Crystal, Case, Functional, Remark, Result
Rh substituting for one Mo atom at a depth of 1.7 Å in Si-terminated hexagonal MoSi2(10-11), -, BEEF-vdW on rescaled rev-vdW-DF2 geometries, the same calculation in rev-vdW-DF2 missed its lab check on pure metals, "ΔE_sub (Rh from Rh(s), Mo to Mo(s)) -0.08 eV; energy of the impurity at this site relative to the same kind of site 4.6 Å deep (negative means more stable here) -0.48 eV"
one molybdenum atom incorporated substitutionally on the titanium sublattice 1.3 Å beneath the C49-TiSi2(021) surface terminated by silicon, cell axes ordered a < c < b, BEEF-vdW on rescaled rev-vdW-DF2 geometries, the same calculation in rev-vdW-DF2 missed its lab check on pure metals; the real surface would probably be partly covered by its own adatoms, "ΔE_sub (Mo from Mo(s), Ti to Ti(s)) 0.75 eV; energy of the impurity at this site relative to the same kind of site 4.5 Å deep (negative means more stable here) -0.19 eV"
"Sb_Ti in Ti5Si3(0001) (Si/Ti-terminated, site depth 5.1 Å)", -, RPBE on rescaled rev-vdW-DF2 geometries, the same calculation in rev-vdW-DF2 missed its lab check on pure metals, "Sb-on-Ti defect formation energy E_f (chemical potentials: gas-phase SbH3 − 3/2 H2 for Sb, elemental solid for Ti) 1.63 eV"
one Cu_N substitutional defect at 2.1 Å depth under the TiN(100) surface, -, r2SCAN+rVV10 on rescaled rev-vdW-DF2 geometries, the same calculation in rev-vdW-DF2 missed its lab check on pure metals, "E_f(Cu_N) with μ_Cu from bulk Cu and μ_N = E(NH3, g) − 3/2 E(H2) 5.77 eV"
F substituting for one Ni atom in the outermost layer of the ferromagnetic Ni(100) surface, F moves off-site on relaxation, RPBE on rescaled rev-vdW-DF2 geometries, the same calculation in rev-vdW-DF2 missed its lab check on pure metals, "energy to replace nickel with fluorine, using ferromagnetic solid nickel and gas-phase HF minus ½ H2 as reservoirs 0.10 eV; energy of the impurity at this site relative to the same kind of site 5.2 Å deep (negative means more stable here) -3.11 eV"
Hf in place of one Si atom 5.0 Å below the Si/Ti-terminated TiSi(210) surface, axes b < c < a, BEEF-vdW on rescaled rev-vdW-DF2 geometries, the same calculation in rev-vdW-DF2 missed its lab check on pure metals, "ΔE_sub (Hf from Hf(s), Si to Si(s)) 3.50 eV"
Sc in place of one Zr atom 4.3 Å below the Si-terminated ZrSi2(021) surface, axes c < a < b, rev-vdW-DF2, this method missed its lab check on pure metals, "ΔE_sub (Sc from Sc(s), Zr to Zr(s)) 0.39 eV; energy of the impurity at this site relative to the same kind of site 4.6 Å deep (negative means more stable here) 0.05 eV"